We ran r2SCAN+rVV10 on a shorted FeCAP made of (001)-oriented Pca21 ZrO2 and W(110) electrodes (8 cation planes thick, bcc W strained to fit the film, abrupt single-domain model, polarization counted from cubic fluorite, with 1/2 O removed and 1/2 N added for each outermost cation at its top interface, polarized away from the top interface, at the interface that the polarization points away from) (remark: not checked against measurements) and found that its areal density of contacts from the film's Zr to the electrode's W is 30.0 per nm², its shortest length of contacts from the film's Zr to the electrode's W is 2.92 Å and its mean length of contacts from the film's Zr to the electrode's W is 3.53 Å.